{"formula": "AuNbS₃", "sg": "P2₁/m", "case": "ultrathin sheet, number of layers: 2", "xc": "rVV10", "ionization potential [eV]": 5.74}